* α-cristobalite SiO$_{2}$(101) surface with 4.9 single silanol groups/nm², reaction In-O-H* + Zr(NMe2)4 → In-O-Zr(NMe2)3* + HNMe2 (next cycle's ligand exchange; following O-H* + InMe3 → O-InMe2* + CH4 and then O-InMe2* + H2O → O-InMe(OH)* + CH4 and then O-InMe(OH)* + H2O → O-In(OH)2* + CH4; the grafted In is bonded to one O and one OH of the surface), 1.63 nm² cell: HSE06-D3(BJ)//r2SCAN+rVV10 (remark: r2SCAN+rVV10 missed its lab check on barriers; a barrierless path may exist; a lower path may exist; the starting surface has a lower form) E$_{a}$ (from the adsorbed state) 0.40 eV, energy of the transition state with respect to the infinitely separated reactants -1.80 eV, backward activation energy from the adsorbed product complex 1.08 eV, overall barrier E$_{b}$ (biggest climb from any state to a downstream state, up to and including desorption) 1.38 eV